First-principles data

Within PBEsol ΔSCF on r2SCAN+rVV10 geometries, an N atom (bonded to N, and to Rh of the surface) of intact adsorbed N2 on uncovered (111) face of rhodium (θ = 1.01 nm⁻²) (remark: not checked against measurements) is found to have a N 1s binding energy shift relative to N bonded to N in gas-phase N2, after adding the work function of the adsorbate-free surface of -4.13 eV.

Within r²SCAN, polar orthorhombic (Pca21) HfO2 with Ca on 3.12% of the cation sites and compensating vacancies on 1.56% of the O sites (polar-phase (111) in-plane lattice, ε∥ = +1%, this phase in its lowest-energy epitaxial orientation, single quasirandom Hf31CaO63 supercell) (remark: not checked against measurements) is found to have a shortest cell edge in the pseudocubic setting of 5.056 Å, an intermediate axis length of the pseudocubic unit cell of 5.094 Å and a length of the longest pseudocubic cell edge of 5.274 Å.

Within PBEsol on rescaled r2SCAN geometries, vacancy-trapped helium in Ir (Fm-3m) (He atmosphere, P = 1 bar, vacancy fraction at its equilibrium value, no compounds assumed to form) (remark: not checked against measurements) is found to have a log10 of the equilibrium concentration of dissolved He in atoms per host atom at 100 °C of -52.0, a log10 of the equilibrium concentration of dissolved He in atoms per host atom at 400 °C of -31.6 and a log10 of the equilibrium concentration of dissolved He in atoms per host atom at 800 °C of -22.1.

Within HSE06, the point defect C_{i} in CaF2 (Fm-3m) (using elemental reference phases for the atomic chemical potentials) (remark: a lower state may be missing; not checked against measurements) is found to have a defect formation energy of the -2 charge state for EF at the valence band edge of 22.14 eV and a defect formation energy of the -3 charge state for EF at the valence band edge of 30.97 eV.

Within HSE06+rVV10 on r2SCAN+rVV10 geometries, one Ni atom on free-standing pristine monolayer h-BN (where it lands, in a periodic sheet of 72 atoms) is found to have a HOMO energy referenced to vacuum at the atom-bearing face of -4.41 eV and a LUMO level, with the atom-side vacuum level as zero of -2.23 eV.

Within RPBE//r2SCAN+rVV10, the etch step (*O)2SiF2 + HF(g) → (*O)SiF3 + *OH (HF breaking the Si-O back bond, with a neighbouring group of the surface as the proton's relay) on α-quartz SiO2(0001) with 9.7 Q2 silanols (OH groups) per nm² (1.44 nm² surface cell) (remark: r2SCAN+rVV10 missed its lab check on barriers; a higher saddle may lie on the way; the saddle covers only a later part of the step) is found to have an activation energy from the adsorbed state of 1.37 eV and an energy of the transition state relative to the isolated reactants of 1.16 eV.

the gas-phase dissociative electron attachment e⁻ + SnMeI → SnMe + I⁻ was studied in CCSD(T)//ωB97X-D3(BJ) (remark: not checked against measurements), where its minimum energy thermochemically required for the reaction at 0 K equals -0.19 eV.

the gas-phase dissociation AlH(SiH3)⁺ → AlH⁺ + SiH3 was studied in ωB97M-V//ωB97X-D3(BJ) (remark: not checked against measurements), where its ΔE of dissociation at 0 K equals 3.11 eV.

The band of the Al-O stretch of OH bonded to two Al (mixed with the motion of the slab's own bonds; one mode per cell) at the reacting site after the step O-H* + SiMe3Cl → O-SiMe3* + HCl on hydroxylated α-Al2O3(0001), with 15.3 bridging OH per nm² (1.4 nm² cell) was studied in PBEsol (remark: not checked against measurements; the product may have lower forms; less sure, as it couples to atoms that were held; rough, from few k-points), where its infrared intensity per cell, sum of the two in-plane polarizations equals 270 km/mol.

Within LDA, a bilayer of WSSe (S-W-Se from the bottom) sliding from AbA BcB to AbA CaC stacking (sites labeled bottom to top, uppercase for anions and lowercase for cations) (remark: not checked against measurements) is found to have a peak interlayer shear stress (out of AbA BcB stacking) of 687 MPa.

Within PBEsol (partly with r2SCAN force constants) + T-matrix and Boltzmann transport, the point defect Ag_{In} in bixbyite In2O3 (In site with C2 symmetry, neutral charge state, defect concentration 1 × 10²⁰ cm⁻³) (remark: the same calculation in r2SCAN missed its lab check; the change in the bonds probably reaches beyond the atoms calculated) is found to have a phonon thermal conductivity at 200 K of 20.3 W/(m K), a phonon thermal conductivity at 400 K of 8.87 W/(m K) and a phonon thermal conductivity at 600 K of 5.94 W/(m K).

Within r²SCAN, an O atom (bonded to 4 In; 2.77 Å from the defect) at an O vacancy holding one H (charge +1; as H on metal; the missing O was bonded to 2 In and 2 Zn; nearest metals Zn at 1.8 Å, In at 2.1 Å, In at 2.3 Å, Zn at 2.5 Å and In at 3.1 Å) in a-InGaZnO (In:Ga:Zn = 1:1:2) (remark: such values missed their lab check; a learned potential made the glass) is found to have a ¹⁷O NMR quadrupolar coupling parameter C_Q of 4.55 MHz and an EFG tensor asymmetry of 0.73.

Within transition-state theory with Eckart tunneling on ωB97M-V//ωB97X-D3(BJ), the gas-phase reaction Al(CH3CH(CH3)O)(CH3)2 + Si(NH2)4 → Al(NHSi(NH2)3)(CH3)2 + CH3CH(CH3)OH (second reactant: a molecular model of an amino group; surface modeled: silicon nitride) (remark: not checked against measurements; overstated, as the saddle lies below the reactants) is found to have a log₁₀ of the rate coefficient in cm³ molecule⁻¹ s⁻¹ at 100 °C in the high-pressure limit of -12.5, a log₁₀ of the rate coefficient in cm³ molecule⁻¹ s⁻¹ at 200 °C in the high-pressure limit of -13.3, a log₁₀ of the rate coefficient in cm³ molecule⁻¹ s⁻¹ at 300 °C in the high-pressure limit of -13.8 and a log₁₀ of the rate coefficient in cm³ molecule⁻¹ s⁻¹ at 400 °C in the high-pressure limit of -14.1.

GaAs:C (F-43m, N_C = 6.9×10²⁰ cm⁻³, 3.12% of Ga sites) (neutral dopants in a periodic supercell, undoped r2SCAN lattice parameters, without SOC) was studied in TASK on r2SCAN geometries (remark: not checked against measurements), where its L-valley energy relative to the conduction band minimum in the undoped host equals 0.337 eV.

Within RPBE//rev-vdW-DF2, C2H6 adsorbed on the silicon-terminated (021) face of the C49 polymorph of TiSi2 (a axis shortest, b axis longest) (remark: the same calculation in rev-vdW-DF2 missed its lab check) is found to have an adsorption energy, with more negative values meaning stronger binding of 0.10 eV and a formation energy ΔEf with respect to gaseous CH4 and H2 of 0.92 eV.

gaseous B(OH)3 (name: trihydroxyborane) was studied in binary-encounter-Bethe (BEB) theory on Hartree-Fock orbitals with an ωB97M-V threshold (remark: not checked against measurements), where its total ionisation cross section σ_ion for 15 eV electrons equals 0.308 Å², its total ionisation cross section σ_ion for 20 eV electrons equals 1.35 Å², its total ionisation cross section σ_ion for 30 eV electrons equals 3.50 Å², its total ionisation cross section σ_ion for 50 eV electrons equals 5.67 Å², its total ionisation cross section σ_ion for 70 eV electrons equals 6.48 Å² and its total ionisation cross section σ_ion for 100 eV electrons equals 6.72 Å².

Within B2GP-PLYP-D3(BJ)//ωB97X-D3(BJ), the gas-phase ion-pair formation e⁻ + MoCl2(OMe) → MoCl(OMe)⁺ + Cl⁻ + e⁻ (remark: not checked against measurements) is found to have a minimum energy thermochemically required for the reaction at 0 K of 8.03 eV.

Within r2SCAN + a Boltzmann size-effect model, CaAg2Ge2 (I4/mmm) (single-crystalline, (111) top surface, I ∥ [1-10], specularity parameter p = 0 at all surfaces) (remark: not checked against measurements; its bulk resistivity comes from a calculation that missed its lab check) is found to have a line resistivity at 295 K (5 nm CD, aspect ratio 1) of 54.3 μΩ·cm, a line resistivity at 295 K (10 nm CD, aspect ratio 1) of 33.7 μΩ·cm and a line resistivity at 295 K (20 nm CD, aspect ratio 1) of 23.4 μΩ·cm.

Within PBE0-D3(BJ)/SMD//B3LYP-D4, Si–Si backbond cleavage by aqueous HF2⁻ at Si(OH)-Si in the H-terminated Si9 dimer cluster model of Si(100) (microsolvated by 3 extra waters, 1 mol/L etchant, associative route) (remark: this method missed its lab check) is found to have a Gibbs energy ΔG of the post-reactive complex relative to the reactants at infinite separation (25 °C) of -47.1 kJ mol⁻¹.

Within HSE06, P on Si's site next to a vacancy of Si in 4H-SiC (P63mc) (4H polytype, charge -1, spin 1, on the hexagonal site of Si and the quasi-cubic site of Si, about Cs symmetry, nucleus: P with 4 C at 1.69 to 1.86 Å, part of the defect, 3.73 Å from the atom with the most spin) (remark: the isotropic part lacks core polarization) is found to have an eigenvalue of A(³¹P) closest to zero of -0.52 MHz, a ³¹P principal hyperfine coupling constant (intermediate in magnitude) of -1.66 MHz and a strongest principal phosphorus-31 hyperfine coupling of -2.33 MHz.

Ca and Hf co-doped wurtzite AlN (8.33% and 8.33% of cation sites, respectively) ((0001) film, -1% biaxial strain, one Al40Ca4Hf4N48 SQS) was studied in r²SCAN (remark: not checked against measurements), where its unit-cell dimension a equals 3.175 Å and its lattice parameter c equals 5.092 Å.

Within scalar-relativistic r2SCAN, an isolated C⁰–Zr⁰ atom pair (spin-polarized (unrestricted), lowest state found) is found to have a S² expectation value at an internuclear distance of 1.5 Å of 0.25.

A Si atom (bonded to 1 H at 1.50 Å and 3 Si at 2.36 to 2.40 Å; bonded to the added H; 2.4 Å into the Si from the interface) at a Si vacancy with added 2 H (charge +1; spin moment 1 μB; 3.8 Å into the Si from the interface) in a stack of Si3N4 on Si(001) was studied in PBEsol ΔSCF on HSE06 geometries (remark: atoms' shifts narrowly missed their lab check; one small model of the interface; the frozen core made Si's shifts 12% too large in test molecules), where its initial-state Si 2p CLS vs. the mean line of the defect-free Si interior equals 0.01 eV and its final-state relaxation part of the Si 2p chemical shift vs. the average line inside defect-free silicon equals 0.19 eV.

Substitutional Mg on the Al site at the (111) intrinsic stacking fault in AlP (F-43m) (q = -1) was studied in PBEsol on rescaled r2SCAN geometries (VASP) (remark: not checked against measurements; uncertain by about 0.005 eV from the potential step across the fault), where its dopant segregation energy at the site closest to the fault plane, taken from the side of the polar fault with the lower dopant energy, negative values meaning segregation is favored equals -0.008 eV and its dopant segregation energy at the most favorable site near the fault, taken from the side of the polar fault with the lower dopant energy, negative values meaning segregation is favored equals -0.018 eV.

A full inhibitor layer of (dimethylamino)trimethylsilane (bound by SiMe3(NMe2) + H* → SiC3H9* + C2H7N) on hydroxylated rutile SnO2(110), with 4.7 terminal OH and 4.7 bridging OH per nm² (A = 1.29 nm², θ = 2.3 molecules nm⁻²) was studied in rev-vdW-DF2//r2SCAN+rVV10 (remark: r2SCAN+rVV10 missed its lab check on layers' densities and losses; this layer may not form), where its average energy change of the reaction per molecule equals -0.76 eV and its reaction energy of putting back the most weakly held molecule equals -0.83 eV.

Within r²SCAN, the point defect Os_{Hf} in m-HfO2 (total spin moment of 2 μB in the +2 charge state and 3 μB in the +1 charge state) (remark: a lower electronic state was found; the carrier changes its orbital on the way; the host also self-traps holes; such barriers missed their lab check, and real ones can be far lower) is found to have a Marcus barrier height for hole trapping at the defect with charge +1 of 0.04 eV.

Within LAK on r2SCAN geometries, a Zn atom (neighbours O at 1.80, 1.92 and 2.01 Å; nearest metal Ga at 3.08 Å; 2.19 Å from the defect) at an O vacancy holding one H (charge 0; as H on metal; the missing O was bonded to 2 In and 1 Ga; nearest metals In at 2.0 Å, Zn at 2.2 Å, Zn at 2.6 Å, Zn at 2.7 Å and Ga at 2.9 Å) in melt-quenched amorphous InGaZnO4 (quench rate 270 K/ps) (remark: a learned potential made the glass; it may ionize in a larger cell) is found to have a s-like net spin within the atom's PAW radius of -0.002 electrons, a p spin population ρp inside the atom's PAW sphere of 0.003 electrons and a d contribution to the atomic spin moment inside the PAW sphere of 0.009 electrons.

Within LAK on r2SCAN geometries, Si3Ge (P-4m2) with In on 0.694% of the Si sites (2.5×10²⁰ cm⁻³) (ordered alloy, periodic array of neutral dopants, site beside 2 Si and 2 Ge, at the undoped r2SCAN lattice, site symmetry mm2, no spin-orbit coupling) (remark: not checked against measurements; another form is close in energy, and other methods may prefer it) is found to have a doped-to-undoped band velocity ratio at the Fermi surface, corrected for supercell band folding of 0.92, a spectral weight of the unfolded band at the Fermi surface of 77 %, a contribution of indium orbitals to the band on the Fermi surface (FS) of 5.5 % and a projected weight of the undoped band on the atom to be replaced, at the Fermi surface of 0.5 %.

Within ωB97M-V//PBE0-D3(BJ), the gas-phase reaction SnCl4 + H2O → SnCl3(OH) + HCl (remark: not checked against measurements) is found to have a heat of reaction at 298 K (ΔH, negative if exothermic) of 54.8 kJ mol⁻¹, a reaction free energy at 298 K and 1 bar of 46 kJ mol⁻¹, a reaction free energy at 500 K and 1 bar of 41 kJ mol⁻¹ and a reaction free energy at 700 K and 1 bar of 35 kJ mol⁻¹.

an O vacancy near the SiO2/Al0.25Ga0.75N interface, polar faces of Al0.25Ga0.75N (1.0 Å into the amorphous SiO2 from interface 1, the metal face, (0001), of Al0.25Ga0.75N against SiO2, total charge 0, reaction: the O vacancy + H2 → 2 H on its cations) was studied in r2SCAN+rVV10 (remark: one path at one site in one model; the reactants have a lower arrangement; not checked against measurements), where its ΔEIS vs. neutral site + H2(g) equals 0.46 eV.

Mg_Al at the 180° (11-20) domain wall in wurtzite AlN (armchair domain wall, defect charge -1, wall area per defect 107 Å², moving as a flat plane) was studied in HSE06 on r2SCAN+rVV10 geometries (remark: not checked against measurements), where its barrier to domain-wall motion in the defect-free reference, same wall area equals 2.017 eV.

Within scalar-relativistic r2SCAN, an isolated C⁰–Os⁰ atom pair (head-on approach along the lowest potential curve found, at the stated c.m. energy) (remark: not checked against measurements) is found to have a distance of closest approach at 300 eV of 0.643 Å, a distance of closest approach at 1000 eV of 0.4424 Å and a distance of closest approach at 3000 eV of 0.2948 Å.